Simulation summary

| Compound | Space group | Method | Result |
|---|---|---|---|
| PbLa₂Br₂ | No. 164 | HSE06 | calculated minimum direct band gap 0.82 eV; calculated band-gap energy (incl. SOC) 0.16 eV |
| K₃Ca₂SbO₆ | No. 12 | HSE06 | calculated minimum direct band gap 4.71 eV |
| LiAl₃P₂Se₂ | No. 115 | r2SCAN | calculated minimum direct band gap 2.29 eV |
| Ba₃CrO₆ | No. 36 | r2SCAN+U | calculated minimum direct band gap 0.95 eV |